{"formula": "LaRuFeSi2", "sg": "I-4m2", "xc": "HSE", "B0 [GPa]": 119}
{"formula": "NbFeAs", "sg": "P-62m", "xc": "SevenNet-0 (machine-learned potential)", "remark": "not the ground state", "B0 [GPa]": 206}
{"formula": "WTi2O6", "sg": "C2", "xc": "MACE-MPA-0 (machine-learned potential)", "remark": "doubtful: it relaxed to a cell whose proportions differ from the given one's by over 8%", "B0 [GPa]": 44}
{"formula": "Al2STe2", "sg": "Imm2", "xc": "HSE", "B0 [GPa]": 23}
{"formula": "TiNiAgAl", "sg": "F-43m", "xc": "PET-OMat-S (machine-learned potential)", "B0 [GPa]": 128}
{"formula": "MnCu3", "sg": "Pm-3m", "xc": "r²SCAN", "remark": "not the ground state", "B0 [GPa]": 131}
{"formula": "MgCdZnHgS4", "sg": "Pmm2", "case": "with the lattice vectors of MgCdZnHgSe4", "xc": "PET-OMAD-S (machine-learned potential)", "B0 [GPa]": 32}
{"formula": "V5ReFe4", "sg": "P4/mmm", "xc": "SevenNet-l3i5 (machine-learned potential)", "B0 [GPa]": 200}
{"formula": "TaRhCu4", "sg": "F-43m", "xc": "GGA-PBEsol", "B0 [GPa]": 221}
{"formula": "LaTlSe2", "sg": "R-3m", "xc": "r²SCAN", "B0 [GPa]": 39}
{"formula": "BaSrCa2Sb2O", "sg": "I4mm", "xc": "SevenNet-l3i5 (machine-learned potential)", "B0 [GPa]": 42}
{"formula": "LiVPtZn", "sg": "F-43m", "xc": "HSE", "remark": "doubtful: a missing or small moment may come from starting with too little spin, or none", "B0 [GPa]": 156}
{"formula": "Cs2PtTeO6", "sg": "P-3m1", "xc": "r²SCAN", "B0 [GPa]": 37}
{"formula": "rutile hafnium(IV) oxide", "sg": "P42/mnm", "xc": "WC", "B0 [GPa]": 232, "measured": "HfO2 (PbCl2 type, Pnma): bulk modulus = 340 GPa"}
{"formula": "In5C3N", "sg": "P63mc", "xc": "PET-MAD-S 1.6+D3(BJ) (machine-learned potential)", "B0 [GPa]": 110}
{"formula": "ScPd5Al4", "sg": "P4/mmm", "xc": "GGA-PBEsol", "B0 [GPa]": 157}
{"formula": "MnRhNiAl", "sg": "Pmmm", "xc": "DFT-LDA", "B0 [GPa]": 208}
{"formula": "CoNi12Au3", "sg": "P4/mmm", "xc": "r²SCAN", "B0 [GPa]": 199}
{"formula": "Pd6Au5Cd", "sg": "P2/m", "xc": "r²SCAN", "B0 [GPa]": 156}
{"formula": "Rh8Ni", "sg": "I4/mmm", "xc": "SevenNet-l3i5 (machine-learned potential)", "B0 [GPa]": 275}
{"formula": "C11H20P2O3", "sg": "P1", "xc": "r²SCAN+D3(BJ)", "remark": "doubtful: the cell isn't fully relaxed", "B0 [GPa]": 8}
{"formula": "Sr2PtAuGa12", "sg": "I4/mmm", "xc": "r²SCAN", "B0 [GPa]": 73}
{"formula": "COS", "sg": "R3m", "xc": "DFT-LDA", "B0 [GPa]": 12}
{"formula": "KCs3I4", "sg": "Cmmm", "xc": "SevenNet-0 (machine-learned potential)", "B0 [GPa]": 10}
{"formula": "C4Cl3CoO4Ge", "sg": "R3", "case": "with the lattice vectors of C4Cl3CoO4Si", "xc": "HSE06+D3(BJ)", "B0 [GPa]": 9}
{"formula": "Ti2CoAl3", "sg": "P63/mmc", "xc": "PET-OMat-S (machine-learned potential)", "B0 [GPa]": 124}
{"formula": "Ta3Zn", "sg": "Pm-3n", "xc": "vdW-DF-cx", "B0 [GPa]": 199}
{"formula": "Rh3PtCu4", "sg": "P2/m", "xc": "MACE-MPA-0 (machine-learned potential)", "B0 [GPa]": 185}
{"formula": "Cu4NiAl5", "sg": "P4/mmm", "xc": "PET-OMat-S (machine-learned potential)", "B0 [GPa]": 122}
{"formula": "W2CoAl3", "sg": "R-3m", "xc": "EAM (force field)", "remark": "doubtful: it relaxed to a cell whose proportions differ from the given one's by over 8%", "B0 [GPa]": 181}
{"formula": "BaZnGe2O6", "sg": "R-3", "xc": "MACE-MPA-0 (machine-learned potential)", "B0 [GPa]": 100}
{"formula": "C2N2Te3", "sg": "Pnma", "xc": "DFT-LDA", "B0 [GPa]": 15}